Computed values

formula; space group; theory; ΔHf [eV per atom]
Na₂AsS₂; C2/m; r2SCAN meta-GGA; -0.87
La₄MnGa₁₂; Im3̄m; r2SCAN meta-GGA; -0.56
LaNiGaAl; R3m; r2SCAN meta-GGA; -0.57
CsHf₂Br₉; P2/c; r²SCAN+rVV10; -1.70
Cu₂O₃ (copper(III) oxide); Ia3̄; r2SCAN meta-GGA; -0.53
BaMgAuSn₂; I4̄m2; r2SCAN meta-GGA; -0.61
C₁₄H₁₁GdN₂O₁₁; P1̄; r²SCAN+rVV10; -0.81
Gd₅As₂O₁₀Br; C2/m; r2SCAN meta-GGA; -3.04
MgPu₂Br₆; C2/m; r²SCAN+rVV10; -1.74
CaCu₆Si₂; P4/mmm; r2SCAN meta-GGA; -0.21
K₄LiCu₃F₁₂; Im3̄m; r2SCAN meta-GGA; -2.52
C₂₂H₂₈Cd₂Cl₂N₄O₆; P1̄; r²SCAN+rVV10; -0.36